bare TiN(100) versus methylated amorphous SiO2 (a model of SiOCH), with 2.8 Si-CH3 and 1.4 OH per nm², initial uptake of bis(ethylcyclopentadienyl)ruthenium after the inhibitor trimethoxy(phenyl)silane (100 Pa; a full layer wherever it stays), precursor at 10 Pa by transition-state theory on rev-vdW-DF2//r²SCAN+rVV10 (no better than guessing on published processes) (remark: this method missed its lab check on sticking probabilities; first steps on ideal surfaces, not a film's selectivity; one patch of a glass that a learned potential made; the limits are for a further step that takes 1 s or no time; the slab may have a lower form; this approach missed its lab check on selectivity; uptake on SiOCH may be too high; uptake on TiN(100) may be too low) => lower limit of log10 of the uptake rate on TiN(100) over that on SiOCH (250 °C) 9.2, lower limit of log10 of the uptake rate on TiN(100) over that on SiOCH (350 °C) 7.1, upper limit of log10 of the uptake rate on TiN(100) over that on SiOCH (250 °C) 12.3, upper limit of log10 of the uptake rate on TiN(100) over that on SiOCH (350 °C) 9.7